With ωB97M-V//ωB97X-D3(BJ), we obtain for the gas-phase dissociative ionization e⁻ + GeEt3Cl → GeEt2Cl + C2H5⁺ + 2 e⁻ (remark: not checked against measurements) a thermodynamic threshold (T = 0 K) of 11.24 eV. Calculations on the gas-phase dissociative ionization e⁻ + AlMe2(NSi2H6) → AlMe2⁺ + NSi2H6 + 2 e⁻ with r2SCAN-D4//ωB97X-D3(BJ) (remark: not checked against measurements) yield a thermodynamic threshold (T = 0 K) of 10.93 eV. With r2SCAN-D4//ωB97X-D3(BJ), we obtain for the gas-phase electron-impact dissociative ionization RhCl(PF3)2 + e⁻ → PF3⁺ + RhCl(PF3) + 2e⁻ (remark: not checked against measurements; a ground state's spin is unsure) a thermodynamic threshold (T = 0 K) of 13.28 eV. With ωB97M-V//ωB97X-D3(BJ), we obtain for the gas-phase dissociative electron attachment e⁻ + CH3CF=CH2 → CH2=CF + CH3⁻ (parent molecule: 2-fluoropropene) (remark: not checked against measurements) a thermodynamic threshold (T = 0 K) of 4.54 eV. Calculations on the gas-phase ion-pair formation e⁻ + BMe(NEtMe) → BMe⁺ + NEtMe⁻ + e⁻ with r2SCAN-D4//ωB97X-D3(BJ) (remark: not checked against measurements) yield a thermodynamic threshold (T = 0 K) of 12.15 eV. With r2SCAN-D4//ωB97X-D3(BJ), we obtain for dissociative electron attachment to gas-phase (SiF3)2O yielding F⁻ and SiF3OSiF2 (parent molecule: hexafluorodisiloxane) (remark: not checked against measurements) a thermodynamic threshold (T = 0 K) of 3.57 eV. Calculations on the gas-phase ion-pair formation e⁻ + AlMe2(NMe2) → AlMe2⁺ + NMe2⁻ + e⁻ with PBE0-D3(BJ)//ωB97X-D3(BJ) (remark: not checked against measurements) yield a thermodynamic threshold (T = 0 K) of 9.65 eV. Calculations on the gas-phase dissociative electron attachment e⁻ + SiCpH3 → SiH3⁻ + Cp with B2GP-PLYP-D3(BJ)//ωB97X-D3(BJ) (remark: not checked against measurements) yield a thermodynamic threshold (T = 0 K) of 1.75 eV.